Calculated properties

hybrid DFT (HSE06) predicts that an O vacancy near the interface of SiO2 on the polar faces of 4H-SiC (model 4) (3.3 Å into the amorphous SiO2 from interface 1, the Si face, (0001), of 4H-SiC against SiO2, total charge 0, reaction: Si-Si + a free H atom → Si• + H-Si, or a bridge of H) (remark: one path at one site in one model; may include a change elsewhere in the stack; the start is hardly a minimum; not checked against measurements) has an ETS − EIS of 0.02 eV and a ΔE = E_final − E_initial of -2.24 eV. hybrid DFT (HSE06) gives a Si dangling bond (backed by three Si, a centre of the Pb family) near the interface of SiO2 on Si0.75Ge0.25(110) pseudomorphic to Si (0.7 Å into the Si0.75Ge0.25 from interface 2, total charge -1, reaction: Si-H + H in a bond of the channel → bare Si + H2) (remark: one path at one site in one model; the bonds that change differ from those named; a higher saddle may be missing; a lower spin state wasn't relaxed; this method missed its lab check) an ETS − EIS of 1.01 eV and a reverse activation energy of 1.15 eV. RPBE gives a Si dangling bond with three Si back-bonds in the near-interface region of Si(001) covered by SiO2 (0.7 Å into the Si from interface 2, total charge 0, reaction: Si-H → bare Si + H in a nearby bond) (remark: one path at one site in one model; the same calculation in HSE06 missed its lab check) an ETS − EIS of 2.10 eV.